Calculated properties

transition-state theory on ωB97M-V//r2SCAN+rVV10 gives bis(ethylcyclopentadienyl)ruthenium adsorbed on a full inhibitor layer of acetic acid (bound by AcOH + OH* → C2H3O2* + H2O; 3.4 per nm²) on amorphous SiO2 with 4.1 OH per nm² (1.45 nm² cell) (remark: not checked against measurements; one patch of a glass that a learned potential made; the slab has a lower form; with estimated vibrations) a Arrhenius activation energy of molecular desorption (250 °C) of 0.81 eV, a log10 of the rate constant of molecular desorption in s⁻¹ (150 °C) of 8.5, a log10 of the rate constant of molecular desorption in s⁻¹ (250 °C) of 10.4 and a log10 of the rate constant of molecular desorption in s⁻¹ (350 °C) of 11.7.
transition-state theory on rev-vdW-DF2//r2SCAN+rVV10 (no better than guessing on published processes) predicts that the initial uptake of Mo(CO)6 with no inhibitor on Si0.5Ge0.5(100)-(2×1), with one H on each dimer atom versus amorphous SiO2 with 4.1 OH per nm² (partial pressure of the precursor: 10 Pa) (remark: this method missed its lab check on sticking probabilities; first steps on ideal surfaces, not a film's selectivity; one patch of a glass that a learned potential made; the slab has a lower form; this approach missed its lab check on selectivity) has a log10 of the uptake rate on H-terminated SiGe over that on SiO2 (150 °C) of -4.3, a log10 of the uptake rate on H-terminated SiGe over that on SiO2 (250 °C) of -3.2 and a log10 of the uptake rate on H-terminated SiGe over that on SiO2 (350 °C) of -2.5.
HSE06 hybrid DFT predicts that H_i in an m-HfO2(010) stack with W(110) electrodes on both sides (distance to the outermost electrode plane 2.0 Å, interface 1, sheet density 9.4×10¹³ cm⁻²) (remark: one site in one model) has a number of Bader electrons that the electrode gains from the defect of -0.44 and a Bader charge of the H atom of -0.62 e.
rev-vdW-DF2//r2SCAN+rVV10 gives TiCl4(ads) on a-Al2O3, OH site density 7.2 /nm² (molecular adsorption, coverage 0.90 nm⁻²) (remark: not checked against measurements; one small patch, and a learned potential made the glass; the surface is metastable, as it has a lower form) an adsorption energy (negative if bound) of -1.27 eV.